rhombohedral Li₃CmS₃ (R-3) by DFT (r2SCAN) -> conduction-band effective mass 11.00 m_0
tetragonal Rb₂PdF₅ (P4/mmm) by DFT (r2SCAN) -> conduction-band effective mass 0.73 m_0
InVF6 (Fm-3m) by r2SCAN+U -> conduction-band effective mass 34.00 m_0
CsRbK2OBr2 (I4mm) by r2SCAN+rVV10 -> conduction-band effective mass 0.42 m_0
trigonal RbTlCaCl₆ (P312) by r2SCAN+rVV10 -> conduction-band effective mass 1.10 m_0
orthorhombic Na₂LiUSe₄ (Fmmm) by DFT (r2SCAN) -> conduction-band effective mass 9.30 m_0
CaIn2F8 (C2/m) by DFT (r2SCAN) -> conduction-band effective mass 0.49 m_0
rhombohedral RaCo₂(PO₄)₂ (R-3) by r2SCAN+U -> conduction-band effective mass 6.40 m_0